Simulation summary

Calculations on the etch step (*O)3Si(OH) + H2O(g) → (*O)2Si(OH)2 + *OH (H2O breaking the Si-O back bond) on α-cristobalite SiO2(101) with 4.9 single silanols per nm² (1.63 nm² cell) with ωB97M-V//r²SCAN+rVV10 with a CCSD(T) cluster correction (remark: r2SCAN+rVV10 missed its lab check on barriers) yield an activation barrier (from the adsorbed state) of 1.85 eV, a transition-state energy (relative to the separated reactants) of 1.19 eV and a reverse barrier of 0.78 eV.